First-principles data

| Formula | Symmetry | Functional | Result |
|---|---|---|---|
| RaAuSF | #129 | LDA | lowest Γ-point phonon frequency excluding acoustic modes (imaginary reported as negative) -103.7 cm-1 |
| MgSnSeO6 | #149 | r2SCAN | lowest Γ-point phonon frequency excluding acoustic modes (imaginary reported as negative) 121.7 cm-1; orientationally averaged electronic relative permittivity εr,∞ 3.598; mean long-wavelength refractive index 1.897; birefringence (ne − no) -0.197 |